Computed values

interstitial H near the Al<sub>2</sub>O<sub>3</sub>/InP(001) interface, the InP being In-terminated, 0.7 Å into the amorphous Al2O3 from interface 2, the lower cation-terminated (001) face of InP against Al2O3, bonded to 1 O at charge +1, bonded to 1 In at charge -1 | r²SCAN (remark: one site in one model; one charge is only metastable; includes a wider rearrangement of the stack; the H stays a proton, with its electrons on the stack's own atoms; its depth differs with its charge; the same calculation in HSE06 missed its lab check) | Fermi level position above the InP VBM where the stable charge state changes between +1 and 0 2.16 eV